Computed values

Formula, Symmetry, Case, Theory, HSE06 refractive index at 193 nm, HSE06 birefringence at 193 nm
zinc blende SZn, "F-43m, No. 216", wavelength: 193, HSE06, 2.95, 0.000
zinc blende MgSe, -, wavelength: 193, HSE06, 2.74, 0.000
CrVO4-type O4PTi, -, wavelength: 193, HSE06, 2.28, 0.608